DFT results

| Formula | Space group | Case | Functional | Remark | Result |
|---|---|---|---|---|---|
| the reaction NO* → N* + O* on Si-terminated PtSi(011) (axes b < a < c) | - | - | harmonic transition-state theory on optB88-vdW//rev-vdW-DF2 | the same calculation in rev-vdW-DF2 missed its lab check on barriers; the surface itself rearranges | log10 of the backward rate constant in s⁻¹ (300 °C, per site at unit coverages) -6.3 |
| reaction Rh(hfac)(CO)2* + O* → Rh(CF3C(O)CC(CF3)O)(CO)2* + OH* on Rh(111) | - | hfac: hexafluoroacetylacetonate | rev-vdW-DF2 | - | C-H distance in the transition state (breaking bond) 1.53 Å; H-O distance in the transition state (forming bond) 1.18 Å; magnitude of the transition state's imaginary frequency (rigid slab) 1321 cm-1; net Bader charge on the adsorbate in the transition state -1.44 e; zero-point correction to the forward barrier -0.17 eV |
| diffusion of the Si self-interstitial along the coincidence interface of Si-terminated NiSi2(111) with Si-terminated 3C-SiC(111) | - | 9:13 coincidence cell, rotation angle 13.9°, SiC strained by 2.9% and 2.9% | GGA-PBEsol | the same calculation in r2SCAN missed its lab check; an idealized interface; a path might leave an antisite behind; the defect's lowest form includes an antisite, and might come apart | migration barrier in the easiest direction minus the bulk's 0.74 eV; migration barrier in the easiest direction minus the bulk's, plus the segregation energy -1.63 eV |
| elemental silicon | - | Au–H defect pair (Au(Si)–H(i)), charge -2, atom: Si with 3 Si at 2.32 to 2.34 Å and 1 Au at 2.40 Å, 2.4 Å from the defect | PBEsol ΔSCF on r2SCAN geometries | such values missed their lab check; one k-point can split like atoms by about 0.3 eV; the frozen core may make Si's shifts 10 to 20% too large | core-level Si 2p binding-energy shift (relative to the perfect crystal) -1.02 eV |
| amorphous HfO2 with 6.7 OH/nm² | - | HfI4 adsorbed on a full inhibitor layer of (dimethylamino)trimethylsilane (bound by SiMe3(NMe2) + H* → SiC3H9* + C2H7N; 2.5 per nm²), less one molecule per cell,, 1.19 nm² surface unit cell | r2SCAN+rVV10 | it binds more strongly between the inhibitors; one patch of a glass that a learned potential made | shortest distance from the molecule's I to the surface's Hf 3.11 Å; shortest distance from the molecule's Hf to the surface's O 2.13 Å; height of the precursor's Hf above the undisturbed layer's top heavy atom -2.0 Å; net Bader charge of the adsorbed molecule 0.03 e |
| amorphous InGaZnO4 of low density (5.24 g/cm³) | - | 96 O atoms, defect-free, quenched sample 1 | r²SCAN | not checked against measurements; a learned potential made the glass | mean initial-state O 1s binding-energy shift (of the 7 bonded to 2 Ga and 1 Zn, relative to the mean of all) -0.04 eV; mean initial-state O 1s binding-energy shift (of the 4 bonded to 1 Ga and 2 Zn, relative to the mean of all) -0.16 eV; mean initial-state O 1s binding-energy shift (of the 12 bonded to 2 In and 1 Ga, relative to the mean of all) -0.13 eV; mean initial-state O 1s binding-energy shift (of the 4 bonded to 2 In, 1 Ga and 1 Zn, relative to the mean of all) 0.43 eV; mean initial-state O 1s binding-energy shift (of the 7 bonded to 2 In and 1 Zn, relative to the mean of all) -0.22 eV; mean initial-state O 1s binding-energy shift (of the 3 bonded to 2 In and 2 Zn, relative to the mean of all) -0.16 eV |
| isolated neutral Sr–Ru atom pair | - | most stable electronic state found within the spin-unrestricted approach | scalar-relativistic MP2 | unlike r2SCAN's | net number of unpaired spins (2 Å apart) 0.00 |
| α-aluminium oxide | R-3c, no. 167 | C–N defect pair (C(Al)–N(O)), charge +1, spin 1/2, about C1 symmetry, nucleus: O with 3 Al at 1.80 to 1.93 Å, 2.49 Å from the atom with the most spin | r2SCAN on HSE06 geometries | this charge is never the stable one | quadrupole coupling eQVzz/h of ¹⁷O 1.77 MHz; net spin on the atom (in its Voronoi cell) 0.239 electrons |